Crystal	Symmetry	Case	Theory	Remark	Result
cobalt ditelluride	P-3m1	-	DFT-LDA	-	density of states within about 0.2 eV of the Fermi level 0.526 states/eV per atom; mean Fermi velocity 5.499 10⁵ m/s
V3B4	Immm	(100) facet, 4.4 Å slab	DFT (PBEsol)	-	density of states within about 0.2 eV of the Fermi level 0.572 states/eV per atom
VInSe4	Pmn21	sheet, 1L	vdW-DF-C09	-	density of states within about 0.2 eV of the Fermi level 0.393 states/eV per atom
dibarium nitride	R-3m	(10-11) facet, 6.7 Å slab	r2SCAN+D3(BJ)	-	density of states within about 0.2 eV of the Fermi level 0.496 states/eV per atom
NiPdSi2	Pmn21	(100) facet, 6.8 Å slab	DFT (PBEsol)	-	density of states within about 0.2 eV of the Fermi level 0.426 states/eV per atom
copper	-	(001) facet, 7.2 Å slab	DFT (PBEsol)	-	density of states within about 0.2 eV of the Fermi level 0.360 states/eV per atom
W3Ge2Si4	Fmm2	(010) facet, 6.9 Å slab	DFT (PBEsol)	-	density of states within about 0.2 eV of the Fermi level 0.689 states/eV per atom
W2Nb	Fmmm	(010) facet, 4.5 Å slab	DFT-LDA	-	density of states within about 0.2 eV of the Fermi level 1.079 states/eV per atom
Ru2NbTi	P4/mmm	(110) facet, 8.6 Å slab	DFT (PBE)	doubtful	density of states within about 0.2 eV of the Fermi level 0.768 states/eV per atom
Al6Ag	C2/m	(100) facet, 8.7 Å slab	DFT (PBEsol)	-	density of states within about 0.2 eV of the Fermi level 0.394 states/eV per atom
SnFeAs	Pmn21	(100) facet, 4.5 Å slab	revPBE	doubtful	density of states within about 0.2 eV of the Fermi level 1.256 states/eV per atom
CSi3	R3m	(11-20) facet, 10.2 Å slab	DFT (PBEsol)	-	density of states within about 0.2 eV of the Fermi level 0.308 states/eV per atom
palladium monosilicide	P213	(001) facet, 4.8 Å slab	DFT (PBEsol)	-	density of states within about 0.2 eV of the Fermi level 0.289 states/eV per atom
SnCoRu2	Fm-3m	(110) facet, 4.3 Å slab	DFT (PBE)	-	density of states within about 0.2 eV of the Fermi level 1.529 states/eV per atom; spin polarisation near the Fermi level -3.56 %; largest spin moment on one atom 1.560 μB
AlNi2As	Pmn21	(100) facet, 7.0 Å slab	DFT (PBE)	-	density of states within about 0.2 eV of the Fermi level 0.518 states/eV per atom
ordered Ba0.5Ca0.5Si2	C2221	(110) facet, 19.5 Å slab	BLYP	-	density of states within about 0.2 eV of the Fermi level 0.239 states/eV per atom